InSiAsS (R3m, No. 160) / r2SCAN+rVV10 / shear modulus: 22 GPa / Young's modulus: 54 GPa
HgGa₂SiAs₄ (I4̄, No. 82) / r2SCAN+rVV10 / shear modulus: 40 GPa / Young's modulus: 101 GPa
PdGa₂ (Fm3̄m, No. 225) / r2SCAN / shear modulus: 19 GPa / Young's modulus: 55 GPa
CsInSb₂As₂ (C2, No. 5) / r2SCAN / shear modulus: 12 GPa / Young's modulus: 29 GPa
LaY₃Rh₃PtSbTe₃ (Amm2, No. 38) / r2SCAN+rVV10 / shear modulus: 45 GPa / Young's modulus: 117 GPa
Ag₂GeTe₃ (Cc, No. 9) / r2SCAN+rVV10 / shear modulus: 12 GPa / Young's modulus: 32 GPa
LiZn5N4 (P-42m) / r2SCAN / shear modulus: 69 GPa / Young's modulus: 176 GPa
Rb₂PrInCl₆ (P2₁/c, No. 14) / r2SCAN+rVV10 / shear modulus: 5 GPa / Young's modulus: 14 GPa